Simulation summary

Crystal & System & Functional & Remark & IR intensity per cell from the dynamic dipole normal to the surface [km/mol] \\
\hline
low-cristobalite SiO$_2$(101) (single-silanol coverage: 4.9 nm⁻²) & band of the O-H stretch of hydrogen-bonded OH bonded to Si (one mode per cell) at the reacting site before the step O-Ru(EtCp)* + N2H4 → O-Ru(NHNH2)* + EtCpH (earlier: Ru(EtCp)(dmpd) binds at O-H and loses dmpd as Hdmpd; dmpd = 2,4-dimethylpentadienyl), 1.6 nm² supercell & rev-vdW-DF2 & not checked against measurements & 24 \\